## tetragonal MgSc₂Rh in P4/mmm
HSE06 results
V/N: 19.8 Å3/atom